Computed values

Q: What does r2SCAN meta-GGA give for cubic perovskite CaHfO3 (space group Pm-3m) (at 12 GPa)?
A: The electron effective mass is 0.49 m_e.

Task: estimate the GW (G0W0@PBE) result for InGa2AlAs4 (space group Cm).
Answer: calculated smallest valence-to-conduction band gap at the same k-point 0.939 eV

Q: What does PET-OMat-S (machine-learned potential) give for MnZnF4 (space group I4_1/a) (remark: not the ground state)?
A: The atomic volume is 12.2 Å3/atom.

Q: What does DFT (PBE) give for a 2D sheet of W2S3Te (remark: doubtful)?
A: The ionization energy is 4.87 eV.